DFT results

Ir migration along the hcp Ru (101̄1)[12̄10] symmetric tilt GB; GGA-PBEsol (remark: the same calculation in r2SCAN missed its lab check); activation energy including any defect formation (along [1-210]) 4.08 eV; activation energy including any defect formation (along [10-1-2]) 4.87 eV; activation energy in the easiest direction minus the bulk's -1.62 eV; activation energy in the easiest direction minus the bulk's, plus the segregation energy -1.63 eV
grain boundary diffusion of In along the Σ5 (210)[001] symmetric tilt grain boundary in fcc Ir; RPBE (remark: the same calculation in r2SCAN missed its lab check); activation energy including any defect formation (along [001]) 2.82 eV; activation energy including any defect formation (along [1-20]) 3.09 eV; activation energy in the easiest direction minus the bulk's -0.85 eV; activation energy in the easiest direction minus the bulk's, plus the segregation energy -1.99 eV
diffusion of carbon in bulk rhodium; r2SCAN+rVV10 (remark: the same calculation in r2SCAN missed its lab check); activation energy including any defect formation 1.68 eV
H diffusion in fcc Cu along the Σ3 (111) symmetric tilt grain boundary with tilt axis [11̄0]; GGA-PBEsol (remark: the same calculation in r2SCAN missed its lab check); activation energy including any defect formation (along [1-10]) 0.40 eV; activation energy including any defect formation (along [11-2]) 0.40 eV; activation energy in the easiest direction minus the bulk's 0.00 eV; activation energy in the easiest direction minus the bulk's, plus the segregation energy -0.01 eV